{"formula": "gaseous CuO2", "case": "name: copper dioxide", "xc": "ωB97M-V//ωB97X-D3(BJ)", "remark": "a ground state's spin is unsure", "multiplicity of the electronic ground state": 4}
{"formula": "gaseous CoO(OH)⁻", "case": "anion of: hydroxooxocobalt", "xc": "ωB97M-V//ωB97X-D3(BJ)", "multiplicity of the electronic ground state": 4}
{"formula": "gaseous Ge(SH)2", "case": "name: bis(sulfanyl)germanium", "xc": "ωB97M-V//ωB97X-D3(BJ)", "multiplicity of the electronic ground state": 1}
{"formula": "gaseous MoH2Cl2⁺", "case": "rearranged, cation of: dichlorodihydridomolybdenum", "xc": "ωB97M-V//ωB97X-D3(BJ)", "remark": "a ground state's spin is unsure", "multiplicity of the electronic ground state": 4}
{"formula": "gaseous MoO2I", "xc": "ωB97M-V//PBE0-D3(BJ)", "ground-state spin multiplicity (2S+1)": 2}
{"formula": "gaseous CrO", "xc": "ωB97M-V//PBE0-D3(BJ)", "ground-state spin multiplicity (2S+1)": 5}
{"formula": "gaseous HfCp(OH)", "case": "name: (cyclopentadienyl)(hydroxo)hafnium", "xc": "ωB97M-V//ωB97X-D3(BJ)", "remark": "spin-contaminated", "multiplicity of the electronic ground state": 1}
{"formula": "gaseous W(CO)3(N2)⁺", "case": "cation of: tricarbonyl(dinitrogen)tungsten", "xc": "ωB97M-V//ωB97X-D3(BJ)", "multiplicity of the electronic ground state": 2}